Simulation summary

amorphous InGaZnO4 of low density (4.75 g/cm³), In atom (with a share of the trapped electrons; neighbours O at 2.09, 2.18, 2.26 and 2.38 Å; nearest metal In at 2.84 Å; 1.64 Å from the defect) at an O vacancy holding one H (charge -1; as H on metal; the missing O was bonded to 3 In; nearest metals In at 1.6 Å, In at 1.9 Å, In at 2.1 Å, Zn at 3.0 Å and Zn at 3.3 Å); LAK on r²SCAN geometries (remark: such values missed their lab check, which had only other elements; a learned potential made the glass; it may ionize in a larger cell; metals trap two of the electrons, and in HSE06 such forms are almost never as stable as charge +1; the sign means little, as η is near 1); C_Q(¹¹⁵In): 258 MHz; asymmetry η_Q of the quadrupole coupling tensor: 0.94